Calculated properties

| compound | symmetry | system | functional | remark | result |
|---|---|---|---|---|---|
| Ba3CaBi2O9 | P-3m1 | p-type transport | r2SCAN+SOC | The undoped crystal's own electrons and holes change the coefficient by 10 μV/K or more up to 10¹⁹ per cm³ at 600 K and up to 10²⁰ at 900 K, and the second set's often at heavier doping and lower temperature too. Those values, of which some even have their sign reversed, hang on the gap, and on giving electrons and holes the same relaxation time. r2SCAN usually makes a gap too narrow. HSE06 gives these bands a gap of 1.38 eV | S (600 K, doping 1e+18 cm⁻³) -95 uV/K; S (600 K, doping 1e+19 cm⁻³) 570 uV/K; S (600 K, doping 1e+20 cm⁻³) 414 uV/K; S (600 K, doping 1e+21 cm⁻³) 218 uV/K |
| Na4SiO4 | P-1 | CB electrons | r2SCAN+SOC | - | S (600 K, doping 1e+18 cm⁻³) -489 uV/K; S (600 K, doping 1e+19 cm⁻³) -293 uV/K; S (600 K, doping 1e+20 cm⁻³) -120 uV/K |
| WTe2 | P-6m2 | electrons | r2SCAN+SOC | The undoped crystal's own electrons and holes change the coefficient by 10 μV/K or more up to 10¹⁹ per cm³ at 900 K, and the second set's often at heavier doping and lower temperature too. Those values hang on the gap, and on giving electrons and holes the same relaxation time. r2SCAN usually makes a gap too narrow | S (600 K, doping 1e+18 cm⁻³) -669 uV/K; S (600 K, doping 1e+19 cm⁻³) -478 uV/K; S (600 K, doping 1e+20 cm⁻³) -283 uV/K; S (600 K, doping 1e+21 cm⁻³) -111 uV/K |
| Tl3NbS4 | I-43m | electrons | r2SCAN+SOC | - | S (600 K, doping 1e+18 cm⁻³) -601 uV/K; S (600 K, doping 1e+19 cm⁻³) -405 uV/K; S (600 K, doping 1e+20 cm⁻³) -222 uV/K; S (600 K, doping 1e+21 cm⁻³) -114 uV/K |
| Sr2TaO3N | Cmcm | p-type transport | HSE06+SOC | - | S (600 K, doping 1e+18 cm⁻³) 592 uV/K; S (600 K, doping 1e+19 cm⁻³) 394 uV/K; S (600 K, doping 1e+20 cm⁻³) 197 uV/K; S (600 K, doping 1e+21 cm⁻³) 41 uV/K |
| SrNb2V2O11 | Cm | CB electrons | HSE06+SOC | - | S (600 K, doping 1e+18 cm⁻³) -679 uV/K; S (600 K, doping 1e+19 cm⁻³) -482 uV/K; S (600 K, doping 1e+20 cm⁻³) -293 uV/K; S (600 K, doping 1e+21 cm⁻³) -148 uV/K |
| Bi2(SeO3)3 | P2_1/c | CB electrons | HSE06 | - | S (600 K, doping 1e+18 cm⁻³) -690 uV/K; S (600 K, doping 1e+19 cm⁻³) -492 uV/K; S (600 K, doping 1e+20 cm⁻³) -294 uV/K; S (600 K, doping 1e+21 cm⁻³) -103 uV/K |
| dmitryivanovite (CaAl2O4) | - | CB electrons | HSE06+SOC | - | S (600 K, doping 1e+18 cm⁻³) -473 uV/K; S (600 K, doping 1e+19 cm⁻³) -279 uV/K; S (600 K, doping 1e+20 cm⁻³) -110 uV/K |
| cubic CsPbF3 | Pm-3m | electrons | r2SCAN+SOC | - | S (600 K, doping 1e+18 cm⁻³) -465 uV/K; S (600 K, doping 1e+19 cm⁻³) -271 uV/K; S (600 K, doping 1e+20 cm⁻³) -108 uV/K |
| Mg3Nb2O8 | Cmce | p-type transport | HSE06+SOC | The holes are so heavy that they may hop rather than move in bands, which the calculation assumes | S (600 K, doping 1e+18 cm⁻³) 790 uV/K; S (600 K, doping 1e+19 cm⁻³) 592 uV/K; S (600 K, doping 1e+20 cm⁻³) 394 uV/K; S (600 K, doping 1e+21 cm⁻³) 196 uV/K |
| PbTa2V2O11 | R-3m | CB electrons | r2SCAN+SOC | - | S (600 K, doping 1e+18 cm⁻³) -654 uV/K; S (600 K, doping 1e+19 cm⁻³) -457 uV/K; S (600 K, doping 1e+20 cm⁻³) -270 uV/K; S (600 K, doping 1e+21 cm⁻³) -134 uV/K |
| Sr4Bi2O | I4/mmm | CB electrons | r2SCAN+SOC | The undoped crystal's own electrons and holes change the coefficient by 10 μV/K or more up to 10¹⁸ per cm³ at 900 K, and the second set's often at heavier doping and lower temperature too. Those values hang on the gap, and on giving electrons and holes the same relaxation time. r2SCAN usually makes a gap too narrow. HSE06 gives these bands a gap of 0.86 eV | S (600 K, doping 1e+18 cm⁻³) -433 uV/K; S (600 K, doping 1e+19 cm⁻³) -243 uV/K; S (600 K, doping 1e+20 cm⁻³) -102 uV/K |
| Ag2SiTe3 | Cc | CB electrons | r2SCAN+SOC | The undoped crystal's own electrons and holes change the coefficient by 10 μV/K or more up to 10¹⁹ per cm³ at 900 K, and the second set's often at heavier doping and lower temperature too. Those values hang on the gap, and on giving electrons and holes the same relaxation time. r2SCAN usually makes a gap too narrow. HSE06 gives these bands a gap of 0.94 eV | S (600 K, doping 1e+18 cm⁻³) -373 uV/K; S (600 K, doping 1e+19 cm⁻³) -214 uV/K; S (600 K, doping 1e+20 cm⁻³) -152 uV/K; S (600 K, doping 1e+21 cm⁻³) -69 uV/K |
| Pt5InP | P4/mmm | CB electrons | r2SCAN+SOC | The undoped crystal's own electrons and holes change the coefficient by 10 μV/K or more up to 10²¹ per cm³ at 300 K, up to 10²¹ at 600 K and up to 10²¹ at 900 K, and the second set's often at heavier doping and lower temperature too. Those values hang on the overlap, and on giving electrons and holes the same relaxation time. r2SCAN can close a real gap. HSE06 gives these bands no gap | S (600 K, doping 1e+18 cm⁻³) -3 uV/K; S (600 K, doping 1e+19 cm⁻³) -3 uV/K; S (600 K, doping 1e+20 cm⁻³) -3 uV/K; S (600 K, doping 1e+21 cm⁻³) -11 uV/K |
| ZrOTe | P4/nmm | CB electrons | HSE06+SOC | - | S (600 K, doping 1e+18 cm⁻³) -738 uV/K; S (600 K, doping 1e+19 cm⁻³) -540 uV/K; S (600 K, doping 1e+20 cm⁻³) -344 uV/K; S (600 K, doping 1e+21 cm⁻³) -164 uV/K |
| PtSnS4 | P2/m | p-type transport | HSE06+SOC | - | S (600 K, doping 1e+18 cm⁻³) 632 uV/K; S (600 K, doping 1e+19 cm⁻³) 434 uV/K; S (600 K, doping 1e+20 cm⁻³) 240 uV/K; S (600 K, doping 1e+21 cm⁻³) 89 uV/K |